The (1 0 1) surface of Mg₂Sc₂Zr [I4/mmm] (t_film = 9.5 Å) was studied in HSE, where its density of states within about 0.2 eV of the Fermi energy equals 0.655 states/eV per atom.
Within optB88-vdW, the (1 0 0) surface of LaPtInGa₂ [P4/nmm] (t_film = 6.6 Å) is found to have a density of states within about 0.2 eV of the Fermi energy of 0.563 states/eV per atom.